| Formula | Space group | Case | Method | Remark | Result |
|---|---|---|---|---|---|
| SrAg2Te2 | P-3m1, trigonal | (11-20) face, 11.6 Å film | r²SCAN | - | ionization potential 4.5 eV |
| BaAuZn2Ge | I4mm, tetragonal | Ag incorporated on the Au sublattice, 1 in 5 | BEEF-vdW | - | electronic density of states near the Fermi level (within about 0.4 eV) 0.404 states/eV per atom |
| Ta4Nb4Mo | I4/mmm, tetragonal | - | HSE06 | doubtful: it includes the strain energy of another functional's geometry | E_f -0.1 eV/atom |
| orthorhombic silver indium disulfide | - | (100) face, 3.5 Å film | r²SCAN | - | electron affinity (EA) 3.6 eV |
| BaNiSi | P4/nmm, tetragonal | - | WC | - | electronic density of states near the Fermi level (within about 0.2 eV) 0.707 states/eV per atom |
| Mg2Zn3S4Se | Cm, monoclinic | - | PBEsol | - | shear sound speed (polycrystalline) 2.665 km s⁻¹; Debye temperature from elastic constants 321.9 K |
| Ta4W | - | (100)-cut slab, about 7 Å thick ({210} on the underlying cubic axes) | WC | - | vacuum work function 4.1 eV |
| Co4Se7S | R3, rhombohedral | - | r²SCAN | - | ρ 7.137 g/cm3; average nearest-neighbour interatomic distance 2.365 Å; unit cell dimension a 8.111 Å; lattice constant c 10.05 Å; average nearest-neighbor distance around S (CN = 4) 2.371 Å; average nearest-neighbor distance around Se (CN = 4) 2.427 Å |